{"compound": "a-SiO2–TiO2 (91 mol% SiO2, 9 mol% TiO2)", "method": "r2SCAN with HSE06's shift", "remark": "a learned potential made the glass", "index of refraction (n) for 633 nm light": 1.527}
{"compound": "amorphous H30B29N21Si20 at 1.978 g/cm³", "method": "r2SCAN with HSE06's shift", "remark": "a learned potential made the glass; this method failed a lab check: refractive index", "index of refraction (n) for 633 nm light": 2.493}
{"compound": "a-Si57C25O9H9 (at.%, 2.462 g/cm3)", "method": "r2SCAN with HSE06's shift", "remark": "a learned potential made the glass; this method failed a lab check: refractive index", "index of refraction (n) for 633 nm light": 3.043}
{"compound": "a-(SiO2)0.699(La2O3)0.227(MgO)0.074", "method": "r2SCAN with HSE06's shift", "remark": "a learned potential made the glass", "index of refraction (n) for 633 nm light": 1.741}
{"compound": "a-In2O3–SnO2 (48.1 mol% In2O3, 51.9 mol% SnO2)", "method": "r2SCAN with HSE06's shift", "remark": "a learned potential made the glass", "index of refraction (n) for 633 nm light": 2.109}
{"compound": "a-In2O3–ZnO–Ga2O3 (51.6 mol% In2O3, 38.7 mol% ZnO, 9.7 mol% Ga2O3)", "method": "r2SCAN with HSE06's shift", "remark": "a learned potential made the glass", "index of refraction (n) for 633 nm light": 2.131}
{"compound": "a-In2O3–SnO2 (73.9 mol% In2O3, 26.1 mol% SnO2)", "method": "r2SCAN with HSE06's shift", "remark": "a learned potential made the glass", "index of refraction (n) for 633 nm light": 2.156}
{"compound": "a-Si73H27 (1.958 g/cm3)", "method": "r2SCAN with HSE06's shift", "remark": "a learned potential made the glass; this method failed a lab check: refractive index", "index of refraction (n) for 633 nm light": 3.465}
{"compound": "amorphous In72Ga20Al8 oxide", "method": "r2SCAN with HSE06's shift", "remark": "a learned potential made the glass", "index of refraction (n) for 633 nm light": 2.045}
{"compound": "a-ZnO–In2O3–Ga2O3 (61.1 mol% ZnO, 20.8 mol% In2O3, 18.1 mol% Ga2O3)", "method": "r2SCAN with HSE06's shift", "remark": "a learned potential made the glass", "index of refraction (n) for 633 nm light": 2.054}
{"compound": "amorphous C60Si40 at 2.815 g/cm³", "method": "r2SCAN with HSE06's shift", "remark": "a learned potential made the glass; this method failed a lab check: refractive index", "index of refraction (n) for 633 nm light": 2.965}
{"compound": "a-Ga2O3–In2O3–ZnO (29.7 mol% Ga2O3, 26.6 mol% In2O3, 43.8 mol% ZnO)", "method": "r2SCAN with HSE06's shift", "remark": "a learned potential made the glass", "index of refraction (n) for 633 nm light": 2.011}
{"compound": "a-Ga2O3–SnO2–In2O3 (25.9 mol% Ga2O3, 51.9 mol% SnO2, 22.2 mol% In2O3)", "method": "r2SCAN with HSE06's shift", "remark": "a learned potential made the glass", "index of refraction (n) for 633 nm light": 2.031}
{"compound": "a-Si54N46 (2.725 g/cm3)", "method": "r2SCAN with HSE06's shift", "remark": "a learned potential made the glass; this method failed a lab check: refractive index", "index of refraction (n) for 633 nm light": 2.559}
{"compound": "a-Si56H31N13 (2.014 g/cm3)", "method": "r2SCAN with HSE06's shift", "remark": "a learned potential made the glass; this method failed a lab check: refractive index", "index of refraction (n) for 633 nm light": 3.025}
{"compound": "a-(In2O3)0.471(ZnO)0.412(HfO2)0.118", "method": "r2SCAN with HSE06's shift", "remark": "a learned potential made the glass", "index of refraction (n) for 633 nm light": 2.115}
{"compound": "amorphous Si51Al27B11La11 oxynitride with 41% N", "method": "r2SCAN with HSE06's shift", "remark": "a learned potential made the glass", "index of refraction (n) for 633 nm light": 1.811}
{"compound": "amorphous Sn46Ga35In19 oxide", "method": "r2SCAN with HSE06's shift", "remark": "a learned potential made the glass", "index of refraction (n) for 633 nm light": 2.038}
{"compound": "a-In2O3–SnO2 (72.4 mol% In2O3, 27.6 mol% SnO2)", "method": "r2SCAN with HSE06's shift", "remark": "a learned potential made the glass", "index of refraction (n) for 633 nm light": 2.161}
{"compound": "a-(SnO2)0.675(Al2O3)0.199(Ga2O3)0.126", "method": "r2SCAN with HSE06's shift", "remark": "a learned potential made the glass", "index of refraction (n) for 633 nm light": 1.944}
{"compound": "amorphous In56Sn24Zn20 oxide", "method": "r2SCAN with HSE06's shift", "remark": "a learned potential made the glass", "index of refraction (n) for 633 nm light": 2.138}
{"compound": "a-Si94O6 (at.%, 2.232 g/cm3)", "method": "r2SCAN with HSE06's shift", "remark": "a learned potential made the glass; this method failed a lab check: refractive index", "index of refraction (n) for 633 nm light": 4.166}
{"compound": "a-SnO2–In2O3–ZnO (43.6 mol% SnO2, 21.2 mol% In2O3, 35.2 mol% ZnO)", "method": "r2SCAN with HSE06's shift", "remark": "a learned potential made the glass", "index of refraction (n) for 633 nm light": 2.126}
{"compound": "a-In2O3–ZnO (37 mol% In2O3, 63 mol% ZnO)", "method": "r2SCAN with HSE06's shift", "remark": "a learned potential made the glass", "index of refraction (n) for 633 nm light": 2.168}